Computed values

According to rev-vdW-DF2, SiH3N(CH3)2(ads) on Ti5Si3(0001) with Si/Ti termination (remark: the program warned about an electronic state) has a shortest bond from adsorbate N to surface Ti of 2.21 Å, a shortest bond from adsorbate Si to surface Ti of 2.58 Å, a shortest bond from adsorbate H to surface Ti of 1.85 Å, a C-N bond length within the adsorbate of 1.49 Å, a N-Si bond length within the adsorbate of 1.86 Å and a longest Si-H bond length within the adsorbate of 1.66 Å.
According to rev-vdW-DF2, SiF2N(CH3)2 on (131)-oriented C54 TiSi2 with a mixed Si/Ti terminating layer (crystal axes chosen so that a < b < c) has a shortest bond from adsorbate N to surface Ti of 2.23 Å, a shortest bond from adsorbate Si to surface Si of 2.47 Å, a shortest bond from adsorbate Si to surface Ti of 2.86 Å, a shortest bond from adsorbate F to surface Ti of 2.10 Å, a longest C-N bond length within the adsorbate of 1.49 Å and a N-Si bond length within the adsorbate of 1.85 Å.
At the r2SCAN+rVV10 level, NH2 on fluorinated tetragonal (anatase) TiO2(001) with terminal F at 4.7 nm⁻² (non-dissociative adsorption, θ = 0.78 nm⁻²) (remark: the real surface's reconstruction is left out) shows a shortest bond from adsorbate N to surface Ti of 2.15 Å and a largest change in N-H bond length on adsorption of -0.005 Å.